Simulation summary

| compound | space group | case | theory | remark | electron affinity [eV] | experimental value |
|---|---|---|---|---|---|---|
| Ge3N4 | - | (0001)-oriented film, around 8 angstroms thick, outermost nitrogen swapped out for arsenic | LDA | - | 4.85 | - |
| θ-Al2O3 | C2/m | (001) surface, 10.9 Å film | HSE06@PBE | - | 3.19 | Al2O3 (phase not stated): electron affinity 1.35 eV |
| HfSSe | C2/m | sheet, 2 layers | HISS | - | 5.00 | - |
| Cd3Zn2S3Te2 | Cm | (010) surface, 8.3 Å film | HISS | - | 3.51 | - |
| Sr2CaI6 | - | Te_{I} center (next to 2 Ca and 1 Sr) in a sheet, 1 out of 18 | HSE06 | - | 4.92 | - |
| Zr3S2Se4 | - | neutral S-on-Se antisite (site 2 of 2) in a sheet, 27-atom cell | r2SCAN | - | 5.14 | - |
| (010)-oriented MgMnBi2S4Cl2 surface | C2/m, No. 12 | thickness t = 5.7 Å | HSE06 | not the ground state | 4.17 | - |
| (100)-oriented Cs3TaO4 surface | I-42m, No. 121 | thickness t = 9.2 Å | r2SCAN | - | 1.62 | - |
| ordered GaTe0.5Se0.5 | - | 2D sheet | vdW-DF3-opt2 | - | 4.24 | - |
| (11-20)-oriented CdAlSbS surface | R3m, No. 160 | thickness t = 8.5 Å | N12 | - | 3.55 | - |
| (11-20)-oriented YAgOSe surface | R-3m, No. 166 | thickness t = 3.9 Å | r2SCAN+rVV10 | - | 3.78 | - |
| (100)-oriented HgZn4S3Se2 surface | Imm2, No. 44 | thickness t = 5.9 Å | HISS | - | 3.62 | - |